Computed values

With RPBE, we obtain for Ru substituting for Sc at the coincidence interface of Al3Sc(111) with Ru(0001) (one solute atom per 0.87 nm², matched at 3:13 surface cells, rotated by 16.1°, Ru strained by 2.7% and 2.7%) (remark: not checked against measurements; an idealized interface, with no sites tried inside the Ru) a minimum segregation energy over all sites, relative to a substitutional site in bulk Al3Sc (negative if bound) of -1.13 eV.